Calculations on MgIn2F4 (space group P4_2/mbc) (carriers: holes) with hybrid DFT (HSE06) yield a minimum same-k energy spacing between the topmost valence band and the next near the valence band maximum in HSE06 of 0.00 eV.